First-principles data

We ran r²SCAN on Ti4Mo3Ni (Pmmm) and found that its interband contribution to ε_2 at 0.5 eV is 119, its interband contribution to ε_2 at 0.75 eV is 69, its interband contribution to ε_2 at 1 eV is 53, its interband contribution to ε_2 at 1.25 eV is 34, its interband contribution to ε_2 at 1.5 eV is 23 and its interband contribution to ε_2 at 2 eV is 21.